When single Re atom on freestanding graphene with a V3 defect is calculated with HSE06+rVV10 on r²SCAN+rVV10 geometries (remark: the same calculation in r2SCAN+rVV10 missed its lab check), the energy change from an adatom on the pristine sheet to the most stable site is -9.31 eV and the E_TS for penetration vs. adatom on the pristine sheet is -9.18 eV.

When one Re atom on suspended single-layer 1H-MoS2 with two vertically aligned S vacancies, one per face is calculated with HSE06+rVV10 on r²SCAN+rVV10 geometries (remark: the same calculation in r2SCAN+rVV10 missed its lab check), the energy change from an adatom on the pristine sheet to the most stable site is -3.11 eV and the E_TS for penetration vs. adatom on the pristine sheet is -0.90 eV.